Calculated properties

| compound | theory | remark | result |
|---|---|---|---|
| non-crystalline Nb0.58Si0.42O2.29 | r²SCAN+rVV10 | a learned potential made the glass; the cells have voids | site-averaged Nb Born charge 5.64 e; site-averaged O Born charge -2.12 e; site-averaged Si Born charge 3.81 e |
| amorphous Si48Al32Y20 oxide | r²SCAN+rVV10 | a learned potential made the glass | site-averaged Al Born charge 2.73 e; site-averaged O Born charge -1.79 e; site-averaged Si Born charge 3.17 e; site-averaged Y Born charge 3.58 e |
| amorphous Hf62Ta38 oxide | r²SCAN+rVV10 | a learned potential made the glass | site-averaged Hf Born charge 5.15 e; site-averaged O Born charge -2.46 e; site-averaged Ta Born charge 5.74 e |
| non-crystalline Na0.34Si0.34Al0.32O1.33 | r²SCAN+rVV10 | a learned potential made the glass | site-averaged Al Born charge 2.53 e; site-averaged Na Born charge 1.07 e; site-averaged O Born charge -1.64 e; site-averaged Si Born charge 2.96 e |
| non-crystalline Sn0.59Mg0.21Si0.2O1.79 | r²SCAN+rVV10 | a learned potential made the glass | site-averaged Mg Born charge 2.17 e; site-averaged O Born charge -1.93 e; site-averaged Si Born charge 3.31 e; site-averaged Sn Born charge 3.97 e |
| non-crystalline Hf0.62Zr0.33La0.05O1.98 | r²SCAN+rVV10 | a learned potential made the glass | site-averaged Hf Born charge 5.03 e; site-averaged La Born charge 4.36 e; site-averaged O Born charge -2.54 e; site-averaged Zr Born charge 5.15 e |
| amorphous Hf70Nb30 oxide | r²SCAN+rVV10 | a learned potential made the glass | site-averaged Hf Born charge 5.17 e; site-averaged Nb Born charge 5.88 e; site-averaged O Born charge -2.50 e |
| amorphous La oxynitride with 21% N | r²SCAN+rVV10 | a learned potential made the glass | site-averaged La Born charge 3.93 e; site-averaged N Born charge -3.44 e; site-averaged O Born charge -2.75 e |
| non-crystalline Zr0.5Nb0.3La0.2O2.05 | r²SCAN+rVV10 | a learned potential made the glass | site-averaged La Born charge 4.44 e; site-averaged Nb Born charge 5.67 e; site-averaged O Born charge -2.55 e; site-averaged Zr Born charge 5.29 e |
| non-crystalline zirconium aluminum oxynitride (Zr0.61Al0.39O0.829N0.651) | r²SCAN+rVV10 | a learned potential made the glass | site-averaged Al Born charge 2.88 e; site-averaged N Born charge -3.06 e; site-averaged O Born charge -2.50 e; site-averaged Zr Born charge 4.83 e |
| non-crystalline S0.7Ge0.15Te0.15 | r²SCAN+rVV10 | a learned potential made the glass | site-averaged Ge Born charge 2.60 e; site-averaged S Born charge -0.79 e; site-averaged Te Born charge 1.07 e |
| non-crystalline GaInZnOx (Ga:In:Zn = 38:34:28) | r²SCAN+rVV10 | a learned potential made the glass | site-averaged Ga Born charge 2.89 e; site-averaged In Born charge 3.20 e; site-averaged O Born charge -2.04 e; site-averaged Zn Born charge 2.11 e |
| amorphous Hf72Si28 oxynitride with 50% N | r²SCAN+rVV10 | a learned potential made the glass | site-averaged Hf Born charge 4.74 e; site-averaged N Born charge -2.99 e; site-averaged O Born charge -2.49 e; site-averaged Si Born charge 3.46 e |
| non-crystalline ZnInGaOx (Zn:In:Ga = 49:35:16) | r²SCAN+rVV10 | a learned potential made the glass | site-averaged Ga Born charge 2.91 e; site-averaged In Born charge 3.18 e; site-averaged O Born charge -2.09 e; site-averaged Zn Born charge 2.13 e |
| non-crystalline Se0.51Ge0.35Sb0.14 | r²SCAN+rVV10 | a learned potential made the glass | site-averaged Ge Born charge 2.10 e; site-averaged Sb Born charge 1.95 e; site-averaged Se Born charge -1.92 e |
| non-crystalline Se0.65Ge0.25As0.1 | r²SCAN+rVV10 | a learned potential made the glass | site-averaged As Born charge 1.57 e; site-averaged Ge Born charge 2.36 e; site-averaged Se Born charge -1.16 e |